Computed values

Compound	Space group	System	Method	Result
monoclinic MnAsS4	C2/m, monoclinic	-	PBEsol+DMFT	largest lasting moment of a d shell in the paramagnet 2.418 μB; largest instantaneous moment of a d shell 2.813 μB
NiCu2	P-3m1	(10-11) surface, 10.2 Å film	PBEsol+DMFT	largest lasting moment of a d shell in the paramagnet 0.352 μB; largest instantaneous moment of a d shell 1.006 μB; mass enhancement of the quasiparticles 1.960
La2NiO4	Cmce	Sc substituting for La, 12.5% Sc	PBEsol+DMFT	largest lasting moment of a d shell in the paramagnet 1.840 μB; largest instantaneous moment of a d shell 1.891 μB
trigonal HfMoCN	P31m, trigonal	-	PBEsol+DMFT	largest lasting moment of a d shell in the paramagnet 0.202 μB; largest instantaneous moment of a d shell 1.752 μB
cubic IrCoCuAl intermetallic	F-43m, cubic	(110) surface plane, 4.1-Å-thick slab	PBEsol+DMFT	largest lasting moment of a d shell in the paramagnet 1.687 μB; largest instantaneous moment of a d shell 1.869 μB
monoclinic LaRhSi2 (lanthanum rhodium silicide)	P2_1/m, monoclinic	-	PBEsol+DMFT	largest lasting moment of a d shell in the paramagnet 0.052 μB; largest instantaneous moment of a d shell 1.176 μB; mass enhancement of the quasiparticles 1.036
hexagonal Sc3Ir2CoSn3 intermetallic	P-62m, hexagonal	-	PBEsol+DMFT	largest lasting moment of a d shell in the paramagnet 0.324 μB; largest instantaneous moment of a d shell 1.374 μB
orthorhombic Fe3PtNi4 intermetallic	Pmmm, orthorhombic	point defect Vac_Pt^0, 32-atom supercell	PBEsol+DMFT	largest lasting moment of a d shell in the paramagnet 2.684 μB; largest instantaneous moment of a d shell 2.852 μB
tetragonal nickel aluminate	I4_1/amd, tetragonal	point defect Rh_Al, substituted fraction x = 1/8	PBEsol+DMFT	largest lasting moment of a d shell in the paramagnet 1.906 μB; largest instantaneous moment of a d shell 1.933 μB
tetragonal BaLaFeO4 (barium lanthanum iron oxide)	I4mm, tetragonal	(100) surface plane, 5.6-Å-thick slab	PBEsol+DMFT	largest lasting moment of a d shell in the paramagnet 4.682 μB; largest instantaneous moment of a d shell 4.712 μB
cubic HfV3N4 (hafnium vanadium nitride)	Pm-3m, cubic	-	PBEsol+DMFT	largest lasting moment of a d shell in the paramagnet 0.893 μB; largest instantaneous moment of a d shell 1.925 μB; mass enhancement of the quasiparticles 2.193
cubic Fe5Al8 intermetallic	I-43m, cubic	point defect Zn_Fe (13-fold site), substituted fraction x = 1/10	PBEsol+DMFT	largest lasting moment of a d shell in the paramagnet 1.279 μB; largest instantaneous moment of a d shell 2.044 μB
tetragonal Y3Rh2Ag intermetallic	P4/mmm, tetragonal	(110) surface plane, 9.6-Å-thick slab	PBEsol+DMFT	largest lasting moment of a d shell in the paramagnet 0.030 μB; largest instantaneous moment of a d shell 1.193 μB; mass enhancement of the quasiparticles 1.018
orthorhombic FeNiSnO4 (iron nickel tin oxide)	Imma, orthorhombic	-	PBEsol+DMFT	largest lasting moment of a d shell in the paramagnet 3.851 μB; largest instantaneous moment of a d shell 3.870 μB
cubic NbIr3 intermetallic	Pm-3m, cubic	point defect Na_Ir, substituted fraction x = 1/24	PBEsol+DMFT	largest lasting moment of a d shell in the paramagnet 0.044 μB; largest instantaneous moment of a d shell 1.697 μB
CrWN2	Cm	Ti substituting for W, 1 in 8	PBEsol+DMFT	largest lasting moment of a d shell in the paramagnet 2.452 μB; largest instantaneous moment of a d shell 2.832 μB